First-principles data

compound & method & remark & migration barrier of the interstitial H (along [1-210]) [eV] & migration barrier of the interstitial H (along [10-1-4]) [eV] \\
\hline
H diffusion along the (20-21)[1-210] symmetric tilt grain boundary in hcp Ru & RPBE & the same calculation in r2SCAN missed its lab check & 0.08 & 0.81 \\